First-principles data

freestanding anatase-phase (I41/amd) TiO<sub>2</sub> nanosheet with (112) faces and 6 cation layers, at -2% biaxial strain, bare by r2SCAN+rVV10 (remark: not checked against measurements; these methods wrongly put other TiO2 phases below rutile) → energy relative to the bulk rutile (P42/mnm) phase without strain 381.8 meV per cation, energy of the equally strained crystal that it was cut from relative to the bulk rutile (P42/mnm) phase without strain 15.8 meV per cation